Simulation summary

The band of the antisymmetric Si-C stretch of CH3 bonded to Si (mixed with the rock of CH3 bonded to Si; skeletal bend at Si bonded to two C and two O; one mode per cell) at the reacting site after the step O-H* + SiMe3(OEt) → O-SiMe2(OEt)* + CH4 on Q³ α-cristobalite SiO2(101) surface (4.9 SiOH nm⁻²) (cell area 1.6 nm²) was studied in r²SCAN+rVV10 (remark: not checked against measurements; the product may have lower forms), where its infrared band strength per cell for out-of-plane polarisation equals 3.7 km/mol.